Computed values

Calculations on AlIn3Sb4 [P3m1] with HSE06 hybrid DFT yield a mean atomic volume of 34 Å3/atom.
With r2SCAN+D3(BJ), we obtain for a S_Se[0] center (site 1 of 6) in Pt3S2Se6Zr [P3m1] (36-atom host supercell, chemical potentials taken from the elemental phases) a formation energy of -0.1 eV.
Calculations on Au2IrZn5 [C2/m] with DFT-LDA yield a density of states within about 0.4 eV of the Fermi energy of 0.285 states/eV per atom.
Calculations on a (100)-oriented Ge2Pt3SiTi3 surface [Imm2] (8.3 Å thick film) with HSE06 hybrid DFT yield a conduction band minimum below the vacuum level of 4.1 eV.